Calculated properties

crystal	space group	case	theory	remark	EA [eV]
GdPdSb	-	(10-10) film, about 8 Å thick, with Ni for the outermost Pd	HSE03	doubtful	4.30
Na2CdSiSe4	I-4	(100) surface, 16.7 Å film	r2SCAN	-	3.48
GaInBP3 (010) surface	Cm, No. 8	9.1 Å slab	HSE06	-	4.05
NaO2Br (010) surface	P21/c, No. 14	11.3 Å slab	HSE06	-	1.74
CdMgS2 (11-20) surface	R3m, No. 160	6.1 Å slab	TASK	-	2.36
LiNaTe (100) surface	P4/nmm, No. 129	11.2 Å slab	r²SCAN+rVV10	-	2.47
AcFBrI	-	neutral Ac vacancy defect in a sheet, 36-atom host supercell	r2SCAN	doubtful	6.00
TiGeO4 (001) surface	P21/c, No. 14	9.8 Å slab	PBEsol	-	4.87
SnMgGe2O6	R3, No. 146	ultrathin sheet, 1-layer slab	LDA	doubtful	2.61
pyrite-type GeN2	Pa-3	(001) surface, 11.7 Å film	PBEsol	-	3.84
InSiTe3	P-31m, No. 162	ultrathin sheet, 2-layer slab	HSE12s	-	4.39
PtSnO4 (100) surface	Cmmm, No. 65	16.3 Å slab	HSE06	-	6.93